Computed values

formula, space group, method, K0 [GPa]
Cu5Ge, C2/m, MACE-MPA-0 (machine-learned potential), 123